DFT results

Task: estimate the GGA-PBEsol result for the band of the skeletal bend at C bonded to O and Ru (mixed with the skeletal bend at Ru bonded to six C and O; the higher in wavenumber of 2 such; one mode per cell) at the reacting site after the step Ru(chd)(CO)3 → Ru(chd)(CO)2* + CO (chd = 1,3-cyclohexadiene) on (0001)-oriented α-Al$_{2}$O$_{3}$ with a hydroxylated surface (15.3 bridging OH sites/nm²) (in-plane cell area of 1.4 nm²) (remark: not checked against measurements; the product may have lower forms; less sure, as it couples to atoms that were held).
Answer: IR intensity per cell with the field normal to the surface 0.2 km/mol

Task: estimate the rev-vdW-DF2 result for the band of the Si-O stretch of OH bonded to Hf and Si (one mode per cell) at the reacting site before the step O-HfCl3* + Me2NNH2 → O-HfCl2(NHNMe2)* + HCl (earlier: HfCl4 binds at O-H and loses Cl as HCl) on α-cristobalite SiO$_{2}$(101) surface with 4.9 single silanol groups per nm² (in-plane cell area of 1.6 nm²) (remark: not checked against measurements; less sure, as it couples to atoms that were held).
Answer: IR intensity per cell with the field normal to the surface 29 km/mol

Q: What does r2SCAN+rVV10 give for the band of the rock of SH2 bonded to Zn (mixed with the wag of SH2 bonded to Zn; 2 modes per cell) at the reacting site after the step S-H* + SiMe3(NMe2) → S-SiMe3* + HNMe2 on cubic (zinc-blende) ZnS(110) with H$_{2}$S adsorbed two-thirds molecularly and one-third dissociatively as SH and H, at one molecule per surface Zn site (in-plane cell area of 1.2 nm²) (remark: not checked against measurements; the product may have lower forms)?
A: The IR intensity per cell with the field normal to the surface is 0.4 km/mol.

Q: What does GGA-PBEsol give for the band of the symmetric N-H stretch of hydrogen-bonded NH2 bonded to Si (one mode per cell) at the reacting site before the step N-H* + Hf(NMe2)4 → N-Hf(NMe2)3* + HNMe2 on amorphous Si$_{3}$N$_{4}$ surface carrying 4.3 × 10¹⁴ NH$_{2}$/cm² and 4.3 × 10¹⁴ NH/cm² (in-plane cell area of 1.2 nm²) (remark: not checked against measurements; one small patch, and a learned potential made the glass)?
A: The IR intensity per cell with the field normal to the surface is 2.0 km/mol.

Task: estimate the GGA-PBEsol result for the band of the rock of CH2 bonded to C and Zn (mixed with the rock of CH3 bonded to C; one mode per cell) at the reacting site after the step ZnEt2 → ZnEt* + Et* on (2×2)-O/Ru(0001), 0.25 ML in hcp hollow sites (in-plane cell area of 1.0 nm²) (remark: not checked against measurements; the product may have lower forms).
Answer: IR intensity per cell with the field normal to the surface 0.2 km/mol

Q: What does rev-vdW-DF2 give for the band of the rock of CH3 bonded to Si (the 3rd highest in wavenumber of 3 such; one mode per cell) at the reacting site after the step O-H* + SiMe3(NMe2) → O-SiMe3* + HNMe2 on OH-terminated Si(111) (one OH per surface Si atom) (in-plane cell area of 1.2 nm²) (remark: not checked against measurements; an idealized termination; the product may have lower forms)?
A: The IR intensity per cell with the field normal to the surface is 0.1 km/mol.

Q: What does r2SCAN+rVV10 give for the band of the bend of OH bonded to Ga and In (mixed with the scissor of SiH2 bonded to two O; the 2nd highest in wavenumber of 5 such; one mode per cell) at the reacting site after the step O-SiH2(NEt2)* + H2O → O-SiH2(OH)* + HNEt2 (earlier: SiH2(NEt2)2 binds at O-H and loses NEt2 as HNEt2) on amorphous InGaZnO$_{4}$ surface carrying 6.9 × 10¹⁴ OH/cm² (in-plane cell area of 1.2 nm²) (remark: not checked against measurements; one small patch, and a learned potential made the glass; the product may have lower forms)?
A: The IR intensity per cell with the field normal to the surface is 1.3 km/mol.

Task: estimate the rev-vdW-DF2 result for the band of the Hf-Cl stretch of Cl bonded to two Hf (one mode per cell) at the reacting site after the step O-H* + HfCl4 → O-HfCl3* + HCl on hydroxyl-covered monoclinic HfO$_{2}$(001) with 7.6 bridged OH groups per nm² (in-plane cell area of 1.1 nm²) (remark: not checked against measurements; the product may have lower forms; less sure, as it couples to atoms that were held).
Answer: IR intensity per cell with the field normal to the surface 8.5 km/mol